Computed values

amorphous oxide of In and Zn in the atomic ratio 2:1, O atom (bonded to 3 In and 1 Zn at 1.90 to 2.28 Å), quenched sample no. 2, free of defects
functional: HSE06 on r2SCAN geometries
remark: such values missed their lab check; a learned potential made the glass
nuclear quadrupole coupling constant C_Q of ¹⁷O: -0.85 MHz

InGaZnO4 (amorphous, low density, 4.75 g/cm³), O atom (bonded to 1 Ga and 2 Zn at 1.81 to 1.92 Å) (the higher in coupling of 2 such), quenched sample no. 4, free of defects
functional: r2SCAN
remark: such values missed their lab check; a learned potential made the glass
nuclear quadrupole coupling constant C_Q of ¹⁷O: 4.83 MHz
EFG asymmetry parameter η: 0.69

amorphous oxide of In and Ga in the atomic ratio 1:5, O atom (bonded to 3 Ga; 3.72 Å from the defect) at interstitial H (charge +1; as a hydroxyl; nearest metals In at 2.4 Å, Ga at 2.5 Å, In at 2.6 Å, Ga at 3.0 Å and Ga at 3.4 Å)
functional: LAK on r2SCAN geometries
remark: such values missed their lab check; a learned potential made the glass
nuclear quadrupole coupling constant C_Q of ¹⁷O: 3.63 MHz

amorphous In-Ga-Zn-O (In:Ga:Zn = 1:2:1), O atom (neighbours Ga at 1.85 Å (which has 4 O), Ga at 1.96 Å (4 O), In at 2.11 Å (6 O); 3.69 Å from the defect) at interstitial H (charge -1; as H on metal; nearest metals Zn at 1.6 Å, Ga at 1.8 Å, In at 3.1 Å, Ga at 3.2 Å and Ga at 3.2 Å)
functional: LAK on r2SCAN geometries
remark: such values missed their lab check; a learned potential made the glass; usually not the lowest form at this charge
nuclear quadrupole coupling constant C_Q of ¹⁷O: 4.65 MHz
EFG asymmetry parameter η: 0.52

amorphous In-Ga-Zn oxide (In:Ga:Zn = 1:3:6), O atom (bonded to 4 Zn; 3.61 Å from the defect) at interstitial H (charge -1; as H on metal; nearest metals Zn at 1.7 Å, Zn at 1.7 Å, Zn at 2.9 Å, Ga at 3.0 Å and Zn at 3.3 Å)
functional: r2SCAN
remark: such values missed their lab check; a learned potential made the glass; usually not the lowest form at this charge; includes a lasting rearrangement of the glass
nuclear quadrupole coupling constant C_Q of ¹⁷O: 2.87 MHz
EFG asymmetry parameter η: 0.59

amorphous In-Ga-Zn-O (In:Ga:Zn = 3:1:2), O atom (bonded to 3 In and 1 Ga at 2.16 to 2.24 Å), quenched sample no. 4, free of defects
functional: r2SCAN
remark: such values missed their lab check; a learned potential made the glass
nuclear quadrupole coupling constant C_Q of ¹⁷O: 3.95 MHz
EFG asymmetry parameter η: 0.29

amorphous In-Zn oxide (In:Zn = 1:1), O atom (bonded to 1 In and 3 Zn; 3.34 Å from the defect) at an O vacancy (charge 0; the missing O was bonded to 1 In and 3 Zn; nearest metals Zn at 1.4 Å, Zn at 1.8 Å, Zn at 1.9 Å, In at 2.3 Å and Zn at 3.0 Å)
functional: HSE06 on r2SCAN geometries
remark: such values missed their lab check; a learned potential made the glass
nuclear quadrupole coupling constant C_Q of ¹⁷O: 2.05 MHz

amorphous In-Ga-Zn-O (In:Ga:Zn = 1:3:2), O atom (bonded to 1 Ga and 2 Zn; 1.89 Å from the defect) at interstitial H (charge +1; as a hydroxyl; nearest metals Zn at 2.5 Å, In at 2.7 Å, Zn at 2.8 Å, Ga at 3.0 Å and Zn at 3.0 Å)
functional: LAK on r2SCAN geometries
remark: such values missed their lab check; a learned potential made the glass; the sign means little, as η is near 1
nuclear quadrupole coupling constant C_Q of ¹⁷O: -3.45 MHz

amorphous In-Ga-Zn oxide (In:Ga:Zn = 2:2:1), O atom (bonded to 3 In; 3.00 Å from the defect) (the lower in coupling of 2 such) at interstitial H (charge -1; as H on metal; nearest metals In at 1.8 Å, Ga at 2.7 Å, In at 2.9 Å, Ga at 3.3 Å and Ga at 3.7 Å)
functional: r2SCAN
remark: such values missed their lab check; a learned potential made the glass; usually not the lowest form at this charge; includes a lasting rearrangement of the glass
nuclear quadrupole coupling constant C_Q of ¹⁷O: 3.79 MHz
EFG asymmetry parameter η: 0.58

amorphous In-Ga-Zn oxide (In:Ga:Zn = 2:1:1), O atom (neighbours Ga at 1.80 Å (which has 4 O), Zn at 1.91 Å (4 O), In at 2.19 Å (5 O); 2.47 Å from the defect) at interstitial H (charge -1; as H on metal; nearest metals In at 1.8 Å, Zn at 2.0 Å, In at 2.8 Å, In at 2.9 Å and Ga at 2.9 Å)
functional: r2SCAN
remark: such values missed their lab check; a learned potential made the glass; usually not the lowest form at this charge
nuclear quadrupole coupling constant C_Q of ¹⁷O: 4.23 MHz
EFG asymmetry parameter η: 0.34

amorphous In-Ga-Zn-O (In:Ga:Zn = 10:1:1), O atom (neighbours Zn at 1.99 Å (which has 4 O), Zn at 2.07 Å (5 O), In at 2.13 Å (4 O), In at 2.16 Å (4 O); 2.43 Å from the defect) at an O vacancy (charge 0; the missing O was bonded to 4 In; nearest metals In at 2.0 Å, In at 2.0 Å, In at 2.5 Å, In at 3.0 Å and Zn at 3.4 Å)
functional: HSE06 on r2SCAN geometries
remark: such values missed their lab check; a learned potential made the glass; it may ionize in a larger cell
nuclear quadrupole coupling constant C_Q of ¹⁷O: 1.71 MHz
EFG asymmetry parameter η: 0.24

amorphous oxide of In and Ga in the atomic ratio 1:2, O atom (of a hydroxyl; neighbours In at 2.13 Å (which has 6 O), In at 2.19 Å (5 O), In at 2.30 Å (6 O); H at 1.000 Å; 1.0 Å from the defect) at interstitial H (charge +1; as a hydroxyl; nearest metals Ga at 2.5 Å, In at 2.6 Å, In at 2.6 Å, In at 2.9 Å and In at 2.9 Å)
functional: LAK on r2SCAN geometries
remark: such values missed their lab check; a learned potential made the glass; includes a lasting rearrangement of the glass
nuclear quadrupole coupling constant C_Q of ¹⁷O: -4.86 MHz
EFG asymmetry parameter η: 0.75